Computed values

Compound, Space group, Case, lab value, Method, Remark, EA [eV]
ordered InTe0.5Se0.5, "P-3m1, No. 164", "2D sheet, 2 layers", -, HSE06+D3, -, 4.40
GeS, -, sheet, -, r2SCAN+SOC, doubtful, 3.92
Pt2SSe2Te, "P2_1, No. 4", "2D sheet, 3 layers", -, HSE12+SOC, doubtful, 4.73
RbAgF2 (10-10) surface, "R-3m, No. 166", 5.9 Å film, -, DFT (PBEsol), -, 3.42
SiGe2N4 (010) surface, "P2_1/m, No. 11", 6.0 Å film, -, optB86b-vdW, -, 4.92
AuAlS2, R-3m, "(10-10) surface, 10.2 Å film", -, hybrid DFT (HSE06), -, 5.88
NbS2Br2, C2/m, "sheet, 2 layers", -, r2SCAN+D3(BJ), -, 4.06
RbBS2, -, "(11-20)-oriented film, about 8 Å thick, with Cs for the outermost Rb", -, DFT (r2SCAN), -, 0.99
ScBiSb2Se6, -, 2D sheet, -, HSEsol, doubtful, 4.48
Cu2MoSe4, "P-42m, No. 111", "2D sheet, 1 layer", -, HSEsol, -, 4.22
CsSnS3, -, "(110)-oriented film, about 7 Å thick", -, HISS, -, 2.60
KZnP (11-20) surface, "P-6m2, No. 187", 10.1 Å film, -, DFT-LDA, -, 2.60
AsP3, "Pm, No. 6", "2D sheet, 3 layers", -, r2SCAN+D3(BJ), doubtful, 4.13
HfZr2SiC4 (11-20) surface, "P3m1, No. 156", 6.9 Å film, -, hybrid DFT (HSE06), -, 2.33
CsScGeBr6 (11-20) surface, "P312, No. 149", 7.0 Å film, -, SG4, -, 3.45
KLaS2, R-3m, "(11-20) surface, 4.2 Å film", -, DFT (r2SCAN), -, 1.52
indium antimonide (InSb), "P4_2/mnm, No. 136", "(100) face, 11.9 Å film", "InSb (zincblende, F-43m): electron affinity 4.72 eV (300 K)", hybrid DFT (HSE06), -, 4.00
Ga6Te5Se, "Cm, No. 8", "2D sheet, 1 layer", -, rVV10, doubtful, 3.96
CsScS2, P63/mmc, "(11-20) surface, 7.7 Å film", -, DFT (PBEsol), -, 2.15
ordered InP0.5As0.5 (100) surface, "Pmn2_1, No. 31", 6.3 Å film, -, HISS, -, 4.37
NiC4N2H8O4, C2/m, "sheet, 2 layers", -, DFT (PBEsol), -, 3.77
zirconium trisulfide (ZrS3), "P2_1/m, No. 11", "2D sheet, 1 layer", -, r2SCAN+D3(BJ)-ATM, -, 4.79
InGa4As5, Cm, "(010) surface, 6.1 Å film", -, hybrid DFT (HSE06), -, 4.52
Cs2CrF6, Fm-3m, "(110) surface, 9.4 Å film", -, r2SCAN+rVV10, -, 6.12